First-principles data

1. (101) surface of α-cristobalite SiO₂ with 4.9 Q³ silanols/nm², band of the antisymmetric B-O stretch of OH bonded to B (one mode per cell) at the reacting site before the step B-O-H* + Hf(NMe2)4 → B-O-Hf(NMe2)3* + HNMe2 (earlier: BCl3 binds at O-H and loses Cl as HCl, then H2O replaces the grafted group's Cl with OH, releasing HCl (twice)), cell covering 1.6 square nanometres: r2SCAN+rVV10 (remark: not checked against measurements) IR intensity per cell from the dynamic dipole normal to the surface 8.0 km/mol